First-principles data

mBJ predicts that rhombohedral TaLaPb2O6 [R-3] (remark: doubtful) has a hole mass (harmonic mean over directions) of 1.024 m_e.